When CsCdGaCl6 (P312, no. 149) is calculated with PBEsol, the Hill shear modulus is 6.66 GPa, the VRH-averaged elastic modulus E is 17.81 GPa, the C11 is 34.00 GPa, the C12 is 17.93 GPa and the C13 is 11.43 GPa.

When K2N3I (P4/mbm, no. 127) is calculated with SevenNet-l3i5 (machine-learned potential), the Hill shear modulus is 7.73 GPa, the VRH-averaged elastic modulus E is 20.12 GPa, the C11 is 30.92 GPa, the C12 is 16.95 GPa, the C13 is 7.45 GPa and the C33 is 28.78 GPa.

When RbKLi2Te2 (P4mm, no. 99) is calculated with PET-OMat-S+D3(BJ) (machine-learned potential), the Hill shear modulus is 12.88 GPa, the VRH-averaged elastic modulus E is 32.24 GPa, the C11 is 43.60 GPa, the C12 is 8.62 GPa, the C13 is 13.89 GPa and the C33 is 34.49 GPa.

When Ta3Pd (Cmmm, no. 65) is calculated with PET-OMAD-S (machine-learned potential), the Hill shear modulus is 52.91 GPa, the VRH-averaged elastic modulus E is 145.6 GPa, the Poisson's ratio (Hill) is 0.376, the isotropic aggregate VP is 4.076 km s⁻¹, the transverse acoustic velocity vT in polycrystalline form is 1.816 km s⁻¹ and the Debye temperature derived from elastic moduli is 238.2 K.